First-principles data

Task: estimate the ωB97M-V/SMD//B3LYP-D4 with 12 explicit outer waters result for the aqueous equilibrium [Au(C2H8N2)(H2O)2]³⁺ + C2H8N2 ⇌ [Au(C2H8N2)2]³⁺ + 2 H2O (ligand, in any protonation state: ethylenediamine) (remark: this method missed its lab check; the method's mean absolute error on like measurements is 2.5 log units; a structure keeps a stray imaginary mode).
Answer: log10 of the binding constant at 25 °C 26.7 and standard Gibbs energy of reaction at 25 °C -152.4 kJ/mol

Q: What does PBEsol on HSE06 geometries give for vanadium at the Zr position in monoclinic zirconium dioxide [P2_1/c] (charge -2, spin 3/2, about C1 symmetry, nucleus: Zr with 7 O at 2.03 to 2.28 Å, 3.14 Å from the atom with the most spin) (remark: not checked against measurements)?
A: The quadrupole coupling eQVzz/h of ⁹¹Zr is -23.7 MHz.

Task: estimate the DFT (PBEsol) result for Co substituting for Si at the (011) twin boundary in MnP-type NiSi (one solute atom per 0.66 nm²) (remark: not checked against measurements).
Answer: segregation energy from a substitutional site in bulk NiSi (negative if bound) (most stable site) 0.14 eV

Q: What does hybrid DFT (HSE06) give for the C-Al pair (C_{O}–Al_{Hf}) in ordered Hf0.5Zr0.5O2 [Pc] (polar orthorhombic phase, Hf and Zr in alternate (001) planes, charge 0, spin 1/2, on the O site with 2 Hf and 1 Zr at a mean 2.11 Å, about C1 symmetry, nucleus: Zr with 7 O at 2.09 to 2.26 Å, 3.15 Å from the atom with the most spin)?
A: The quadrupole coupling eQVzz/h of ⁹¹Zr is -37.4 MHz, the field-gradient asymmetry η is 0.73, the net spin on the atom (in its Voronoi cell) is 0.009 electrons, the net s spin on the atom (in its PAW sphere) is 0.003 electrons, the net p spin on the atom (in its PAW sphere) is 0.001 electrons and the net d spin on the atom (in its PAW sphere) is 0.006 electrons.

Q: What does binary-encounter-Bethe (BEB) theory on Hartree-Fock orbitals with an ωB97M-V threshold give for gaseous PCl2(hmds) (name: (bis(trimethylsilyl)amino)dichlorophosphine) (remark: not checked against measurements)?
A: The total electron-impact ionization cross section at 70 eV is 33.5 Å², the total electron-impact ionization cross section at 100 eV is 32.4 Å², the total electron-impact ionization cross section at 200 eV is 25.3 Å², the total electron-impact ionization cross section at 500 eV is 14.6 Å² and the total electron-impact ionization cross section at 1000 eV is 8.77 Å².

Task: estimate the PBE0-D3(BJ)//ωB97X-D3(BJ) result for the gas-phase dissociative electron attachment e⁻ + Mg(OH)(dmap) → Mg(OH)⁻ + dmap (dmap: 1-dimethylamino-2-propoxo) (remark: not checked against measurements).
Answer: thermochemical threshold energy at 0 K 3.45 eV

Q: What does DFT (r2SCAN) give for an O atom (bonded to 3 Ga; 2.98 Å from the defect) at an O vacancy (charge 0; the missing O was bonded to 1 In and 2 Ga; nearest metals Ga at 1.5 Å, Ga at 1.7 Å, In at 2.2 Å, Ga at 3.5 Å and Ga at 3.6 Å) in a-InGaO (In:Ga = 1:5) (remark: such values missed their lab check; a learned potential made the glass; the sign means little, as η is near 1)?
A: The quadrupole coupling C_Q of ¹⁷O is 4.50 MHz and the field-gradient asymmetry η is 1.

Q: What does r²SCAN ΔSCF on r²SCAN+rVV10 geometries give for an N atom (bonded to 2 C and Si, and to Ta of the surface; one of 2 alike) of intact adsorbed SiH2(NEt2)2 on clean c-TaN(100) with a distorted structure (at a coverage of 0.65/nm²) (remark: not checked against measurements; the thin slab distorts; the surface is metastable, as it has a lower form; the slab is probably too thin, so it may be 0.4 eV off)?
A: The initial-state part of the N 1s shift (relative to N bonded to 2 C and Si in gaseous SiH2(NEt2)2, after adding the adsorbate-free surface's work function) is 1.96 eV.